First-principles data

We ran r2SCAN+rVV10 on the reaction La-O + NH3 → La-NH2 + H-O of one molecule with one La-O bond in glassy La2Si2O7 (at one 2.64 Å bond picked as typical, with the attacked La bonded to 8 O, and the leaving O to 1 Si and 3 La at angles of 94°, 98° and 113° to the bond) (remark: not checked against measurements; a learned potential made the glass; the search is unsure in glasses with a metal) and found that its relative energy ΔE of the reactant complex (free gas + empty glass = 0) is 0.10 eV. We ran PBE0-D3(BJ) on r2SCAN+rVV10 geometries on the reaction Se-Se + H2 → Se-H + H-Se of one molecule with one Se-Se bond in glassy As2Se3 (at one 2.36 Å bond picked as typical, with the attacked Se bonded to 1 Se and 1 As, and the leaving Se to 1 Se and 1 As at an angle of 97° to the bond) (remark: not checked against measurements; a learned potential made the glass) and found that its relative energy ΔE of the reactant complex (free gas + empty glass = 0) is 0.38 eV.